Within rev-vdW-DF2, the reaction Ru(dmpd)2* → Ru(CH3C(CH)CHC(CH2)CH3)(dmpd)* + H* on Ru(10-15) precovered with 5.9 CO per nm² (1.69 nm² cell, dmpd: 2,4-dimethylpentadienyl) (remark: this method missed its lab check on clean surfaces' barriers) is found to have an activation barrier from the adsorbed reactant of 0.03 eV. IrCl3* → IrCl2* + Cl* on Ir(111) already carrying 9.7 × 10¹⁴ O adatoms/cm² (simulation cell of 1.03 nm² in the surface plane) was studied in RPBE//rev-vdW-DF2 (remark: the layer rearranges into a higher form than its reference, and a lower one may exist; the search may have missed a lower arrangement of the layer), where its activation barrier from the adsorbed reactant equals 0.51 eV, its energy of the transition state relative to the gas-phase reactant equals -0.34 eV and its energy of the transition state less that on the clean surface, both relative to the gas equals 2.28 eV.